First-principles data

r²SCAN+rVV10 gives the reaction O-H* + (O)2Sn(NMe2)2* → (O)3Sn(NMe2)* + HNMe2 (later ligand exchange; following O-H* + Sn(NMe2)4 → O-Sn(NMe2)3* + HNMe2 and then O-H* + O-Sn(NMe2)3* → (O)2Sn(NMe2)2* + HNMe2; the grafted Sn is bonded to two O of the surface) on amorphous SiO2 with 4.1 OH per nm² (1.45 nm² cell) (remark: one patch of a glass that a learned potential made) a H-N distance at the transition state (a bond that the reaction forms) of 1.43 Å, a Sn-O distance at the transition state (a bond that the reaction forms) of 2.85 Å, a O-H distance at the transition state (a bond that the reaction breaks) of 1.08 Å, a Sn-N distance at the transition state (a bond that the reaction breaks) of 2.10 Å and a lower bound on the transition state's imaginary frequency of 67 cm-1.